| crystal | space group | method | net magnetic moment μ [Bohr magnetons per atom] |
|---|---|---|---|
| LaCuAs$_{2}$ | P4/nmm, No. 129 | DFT-PBEsol | 0.00 |
| MgAlCH | P3m1, No. 156 | DFT-r2SCAN | 0.00 |
| BaPtGe3 | I4mm | r2SCAN+rVV10 | 0.00 |
| Ba3ZrTi2O9 | P-3m1 | r2SCAN+rVV10 | 0.00 |